Calculated properties

RuO(CH2CHCHCH2)(a) → Ru(CH2CHCHCH2)(a) + O(a) on the Ru(10-11) facet / r2SCAN+rVV10//rev-vdW-DF2 (remark: the same calculation in rev-vdW-DF2 missed its lab check) / forward activation barrier from the adsorbed reactant 0.36 eV